Simulation summary

| Compound | Symmetry | System | Method | Remark | Result |
|---|---|---|---|---|---|
| BaLi2O4Si | #185 | - | r2SCAN | signs depend on the cell's orientation | ionic contribution to the clamped EO tensor element r33 0.34 pm/V; ionic contribution to the clamped EO tensor element r51 -0.73 pm/V; ionic contribution to the clamped EO tensor element r13 -0.68 pm/V |
| BeCu2S4Si | #121 | at 600 K | r2SCAN | - | a-axis phonon thermal conductivity κ_ph 4.7 W m⁻¹ K⁻¹; lattice thermal conductivity κ_l in the b direction 4.7 W m⁻¹ K⁻¹; lattice thermal conductivity along the c axis 4.0 W m⁻¹ K⁻¹ |